First-principles data

Formula, Space group, System, Theory, Defect formation energy [eV]
Fe3PtPdNi7, Pmm2, "neutral V(Pt), 48-atom supercell, referenced to the pure elements", DFT (PBEsol), 2.26